RbMgBiCl6 (P312), Ar(i) (q = 0) defect, 27-atom cell, chemical potentials of the pure elements by LAK (remark: doubtful: it includes the strain energy of another functional's geometry) → formation enthalpy 0.28 eV